Task: estimate the rev-vdW-DF2//r²SCAN+rVV10 result for m-HfO2(001) with 7.6 bridging OH nm⁻², after F substitution of 1.9 OH nm⁻² (1.05 nm² slab cell).
Answer: E_vac(modified) − E_vac(unmodified), each relative to the potential deep in the slab 0.33 eV

Task: estimate the rev-vdW-DF2//r²SCAN+rVV10 result for H-terminated Si(110) (one H per top Si atom) with 7.2 H per nm² replaced by Br (1.25 nm² slab cell) (remark: a rebuilt layer, which a real surface needn't reach; r2SCAN+rVV10 missed its lab check on level shifts).
Answer: E_vac(modified) − E_vac(unmodified), each relative to the potential deep in the slab 0.76 eV

Q: What does rev-vdW-DF2//r²SCAN+rVV10 give for the (0001) surface of α-Al2O3 with 0.7 HF per nm² adsorbed on the clean surface (1.37 nm² slab cell)?
A: The E_vac(modified) − E_vac(unmodified), each relative to the potential deep in the slab is 0.57 eV.

Task: estimate the HSE06//r²SCAN+rVV10 result for H-adsorbed wurtzite ZnO(10-10) (8.9 atoms/nm², initially bare) (1.34 nm² slab cell).
Answer: E_vac(modified) − E_vac(unmodified), each relative to the potential deep in the slab 0.66 eV

Task: estimate the r²SCAN+rVV10 result for restructured a-SiO2 with F after adsorption of 5.5 HF molecules per nm² (1.45 nm² slab cell) (remark: a rebuilt layer, which a real surface needn't reach; one patch of a glass that a learned potential made).
Answer: E_vac(modified) − E_vac(unmodified), each relative to the potential deep in the slab -0.19 eV

Task: estimate the HSE06//r²SCAN+rVV10 result for β-Si3N4(10-10) after 6.0 exchange reactions per nm² on the bare surface, each replacing 2 N with 3 O (1.32 nm² slab cell) (remark: the slab may be too thin).
Answer: E_vac(modified) − E_vac(unmodified), each relative to the potential deep in the slab -0.59 eV